GaBiS (C2/m) was studied in HSE06+D3, where its unit-cell parameter a equals 12.26 Å, its lattice constant b equals 3.883 Å, its unit cell dimension c equals 7.525 Å, its calculated density equals 6.183 g/cc, its mean NN distance equals 2.470 Å and its conventional unit cell angle β equals 111.2 degrees.